Se58Ge37Sb5 glass / r²SCAN+rVV10 (remark: a learned potential made the glass) / gravimetric density 4.618 g/cm3 / E 23.710 GPa / mean coordination number 2.767 / average distance between bonded atoms 2.447 angstrom / formation energy -0.171 eV/atom
Si0.8Mg0.2O0.96N0.56 glass / a learned potential / specific mass 2.676 g/cm3 / number of atoms per unit volume 80.374 atoms/nm³ / average coordination number of the cations 4.139
ZrO2-Al2O3 glass (molar ratio 94.7:5.3) / r²SCAN+rVV10 (remark: a learned potential made the glass) / specific mass 5.27 g/cm3
Co51Fe29P20 glass / DFT-r2SCAN (remark: a learned potential made the glass) / specific mass 7.76 g/cm3
Te50Ge32Si18 glass / r²SCAN+rVV10 (remark: a learned potential made the glass) / gravimetric density 4.925 g/cm3 / E 28.884 GPa / mean coordination number 3.000 / average distance between bonded atoms 2.586 angstrom / formation energy 0.066 eV/atom
Sb53Te47 glass / r²SCAN+rVV10 (remark: a learned potential made the glass) / gravimetric density 5.942 g/cm3 / E 22.969 GPa / mean coordination number 2.755 / average distance between bonded atoms 2.905 angstrom / formation energy 0.035 eV/atom
amorphous Si52Ge48 oxide / r²SCAN+rVV10 (remark: a learned potential made the glass) / gravimetric density 2.854 g/cm3 / E 53.880 GPa / average coordination number of the cations 4.015 / average distance between bonded atoms 1.683 angstrom / formation energy -2.349 eV/atom
Te71As13Ge11Sb5 glass / r²SCAN+rVV10 (remark: a learned potential made the glass) / gravimetric density 5.525 g/cm3 / E 18.798 GPa / mean coordination number 2.512 / average distance between bonded atoms 2.719 angstrom / formation energy 0.080 eV/atom
Ta2O5-Y2O3 glass (molar ratio 77:23) / r²SCAN+rVV10 (remark: a learned potential made the glass) / specific mass 7.46 g/cm3
Al2O3–HfO2–SiO2 glass (36.1 mol% Al2O3, 49 mol% HfO2, 15 mol% SiO2) / r²SCAN+rVV10 (remark: a learned potential made the glass) / gravimetric density 5.644 g/cm3 / E 141.044 GPa / average coordination number of the cations 5.123 / average distance between bonded atoms 1.924 angstrom / formation energy -3.364 eV/atom
SiO2–P2O5–BaO glass (63.2 mol% SiO2, 17 mol% P2O5, 19.9 mol% BaO) / r²SCAN+rVV10 (remark: a learned potential made the glass) / gravimetric density 2.968 g/cm3 / E 52.659 GPa / average coordination number of the cations 4.636 / average distance between bonded atoms 1.926 angstrom / formation energy -2.859 eV/atom
Si0.72Y0.28O0.57N0.86 glass / r²SCAN+rVV10 (remark: a learned potential made the glass) / gravimetric density 3.593 g/cm3 / E 148.538 GPa / average coordination number of the cations 4.606 / average distance between bonded atoms 1.955 angstrom / formation energy -2.050 eV/atom
SiO2-B2O3 glass (molar ratio 95.8:4.2) / r²SCAN+rVV10 (remark: a learned potential made the glass; the cells have voids) / specific mass 2.16 g/cm3
amorphous Co61Ga20Zr19 / DFT-r2SCAN (remark: a learned potential made the glass) / specific mass 8.17 g/cm3
ZnO-SnO2 glass (molar ratio 70:30) / r²SCAN+rVV10 (remark: a learned potential made the glass) / specific mass 6.05 g/cm3
Mo52Ta26Si22 glass / DFT-r2SCAN (remark: a learned potential made the glass) / specific mass 10.7 g/cm3
Ga2O3-ZnO glass (molar ratio 61.3:38.7) / r²SCAN+rVV10 (remark: a learned potential made the glass) / specific mass 5.20 g/cm3
Si0.52Al0.35Y0.13O1.39N0.25 glass / r²SCAN+rVV10 (remark: a learned potential made the glass) / gravimetric density 3.129 g/cm3 / E 112.323 GPa / average coordination number of the cations 4.433 / average distance between bonded atoms 1.834 angstrom / formation energy -2.839 eV/atom
amorphous Ge50Si50 oxide / r²SCAN+rVV10 (remark: a learned potential made the glass) / gravimetric density 2.931 g/cm3 / E 55.790 GPa / average coordination number of the cations 4.020 / average distance between bonded atoms 1.685 angstrom / formation energy -2.341 eV/atom
Si0.78Y0.22O0.98N0.6 glass / a learned potential / specific mass 3.281 g/cm3 / number of atoms per unit volume 77.860 atoms/nm³ / average coordination number of the cations 4.529
Se48.1Te25.9Si19As7 glass / a learned potential / specific mass 4.012 g/cm3 / number of atoms per unit volume 29.602 atoms/nm³ / mean coordination number 2.474
Ta2O5–Bi2O3–TiO2 glass (53.7 mol% Ta2O5, 31.5 mol% Bi2O3, 14.8 mol% TiO2) / r²SCAN+rVV10 (remark: a learned potential made the glass) / specific mass 7.71 g/cm3
amorphous Si14As11Te75 / r²SCAN+rVV10 (remark: a learned potential made the glass) / gravimetric density 5.088 g/cm3 / E 18.402 GPa / mean coordination number 2.454 / average distance between bonded atoms 2.646 angstrom / formation energy 0.070 eV/atom
HfO2–Al2O3–SiO2 glass (55.8 mol% HfO2, 16.3 mol% Al2O3, 27.9 mol% SiO2) / r²SCAN+rVV10 (remark: a learned potential made the glass) / gravimetric density 6.203 g/cm3 / E 132.162 GPa / average coordination number of the cations 5.324 / average distance between bonded atoms 1.949 angstrom / formation energy -3.385 eV/atom